Simulation summary

## ordered Mg0.25Zn0.75Te(110) slab (space group I-42m, No. 121)
r2SCAN+rVV10 results
CBM depth below vacuum (semi-local functional): 3.56 eV
VBM depth below vacuum (semi-local functional): 5.57 eV

## CuHgInTe3(010) slab (space group Cm, No. 8)
r2SCAN+rVV10 results
CBM depth below vacuum (semi-local functional): 4.49 eV
VBM depth below vacuum (semi-local functional): 4.66 eV

## HgMg2Se4Zn(110) slab (space group I-42m, No. 121)
r2SCAN+rVV10 results
remark: from the mean of two faces 0.4 eV apart
CBM depth below vacuum (semi-local functional): 4.56 eV
VBM depth below vacuum (semi-local functional): 6.18 eV

## Li3PS4 (lithium tetrathiophosphate) (space group I-42m, No. 121), (101)-oriented surface
r2SCAN+rVV10 results
remark: about 1.1 eV more on a face of like energy
CBM depth below vacuum (semi-local functional): 2.88 eV
VBM depth below vacuum (semi-local functional): 6.14 eV

## orthorhombic strontium bismuth tantalum oxide(100) slab (space group Cmc2_1, No. 36)
r2SCAN+rVV10 results
CBM depth below vacuum (semi-local functional): 5.06 eV
VBM depth below vacuum (semi-local functional): 7.97 eV
measured: SrBi2Ta2O9 (Cmc21): electron affinity 3.4 eV (film, XPS)

## zinc blende cadmium monosulfide(110) slab
r2SCAN+rVV10 results
CBM depth below vacuum (semi-local functional): 4.78 eV
VBM depth below vacuum (semi-local functional): 6.29 eV
measured: CdS (P63mc): electron affinity 4.5 eV; CdS (phase not stated): ionisation energy 6.7 eV (single crystal, (110) face, 1x1 surface)

## Bi2K4O5(01-1) slab (space group P-1, No. 2)
r2SCAN+rVV10 results
CBM depth below vacuum (semi-local functional): 0.95 eV
VBM depth below vacuum (semi-local functional): 3.89 eV

## CsLaZnTe3 (space group Cmcm), (010) surface
r2SCAN+rVV10 results
CBM depth below vacuum (semi-local functional): 1.45 eV
VBM depth below vacuum (semi-local functional): 3.27 eV

## AgC6O2N2H5S (space group P21/c), (100) surface
r2SCAN+rVV10 results
CBM depth below vacuum (semi-local functional): 2.82 eV
VBM depth below vacuum (semi-local functional): 5.39 eV

## Cs2(OH)Cl (space group P21/m), (100) surface
r2SCAN+rVV10 results
CBM depth below vacuum (semi-local functional): 0.76 eV
VBM depth below vacuum (semi-local functional): 4.96 eV

## In2HfI6 (space group R-3), (0001) surface
r2SCAN+rVV10 results
CBM depth below vacuum (semi-local functional): 3.86 eV
VBM depth below vacuum (semi-local functional): 5.84 eV

## RuGe (space group P213), (100) surface
r2SCAN+rVV10 results
remark: about 0.4 eV more on a face of like energy
CBM depth below vacuum (semi-local functional): 4.52 eV
VBM depth below vacuum (semi-local functional): 4.71 eV

## La3Ga5ZrO14 (space group P321), (10-10) surface
r2SCAN+rVV10 results
remark: from the mean of two faces 1.0 eV apart; a learned potential puts a cut that couldn't be used 0.23 J/m² lower
CBM depth below vacuum (semi-local functional): 2.98 eV
VBM depth below vacuum (semi-local functional): 7.50 eV

## MnO4Pr(100) slab (space group I4_1/amd, No. 141)
r2SCAN+rVV10 results
remark: 4f levels left out
CBM depth below vacuum (semi-local functional): 4.65 eV
VBM depth below vacuum (semi-local functional): 6.23 eV

## α-dimanganese silicate(100) slab
r2SCAN+U+rVV10 results
CBM depth below vacuum (semi-local functional): 2.00 eV
VBM depth below vacuum (semi-local functional): 4.74 eV

## SrY2Si3O10 (space group P-1), (010) surface
r2SCAN+rVV10 results
CBM depth below vacuum (semi-local functional): 0.85 eV
VBM depth below vacuum (semi-local functional): 6.56 eV

## AsLi2NaO4(010) slab (space group Pmn2_1, No. 31)
r2SCAN+rVV10 results
CBM depth below vacuum (semi-local functional): 1.85 eV
VBM depth below vacuum (semi-local functional): 6.76 eV

## orthorhombic bismuth vanadium tetraoxide(010) slab
r2SCAN results
CBM depth below vacuum (semi-local functional): 4.79 eV
VBM depth below vacuum (semi-local functional): 7.77 eV

## NbO2F (niobium dioxide fluoride) (space group Cc, No. 9), (010)-oriented surface
r2SCAN+rVV10 results
remark: a learned potential puts a cut that couldn't be used 0.06 J/m² lower
CBM depth below vacuum (semi-local functional): 5.62 eV
VBM depth below vacuum (semi-local functional): 8.63 eV

## Y2SiO5 (yttrium oxyorthosilicate) (space group C2/c, No. 15), (100)-oriented surface
r2SCAN results
CBM depth below vacuum (semi-local functional): 1.19 eV
VBM depth below vacuum (semi-local functional): 6.30 eV

## Be2HgS3(010) slab (space group Fdd2, No. 43)
r2SCAN+rVV10 results
CBM depth below vacuum (semi-local functional): 3.67 eV
VBM depth below vacuum (semi-local functional): 6.28 eV

## BiDy3O3(100) slab (space group C2/m, No. 12)
r2SCAN+rVV10 results
remark: about 0.6 eV more on a face of like energy; 4f levels left out
CBM depth below vacuum (semi-local functional): 2.36 eV
VBM depth below vacuum (semi-local functional): 2.80 eV

## SrZnOTe (space group P63mc), (10-10) surface
r2SCAN+rVV10 results
CBM depth below vacuum (semi-local functional): 2.24 eV
VBM depth below vacuum (semi-local functional): 4.72 eV

## AlCdCuS3(010) slab (space group Cm, No. 8)
r2SCAN+rVV10 results
CBM depth below vacuum (semi-local functional): 4.03 eV
VBM depth below vacuum (semi-local functional): 5.12 eV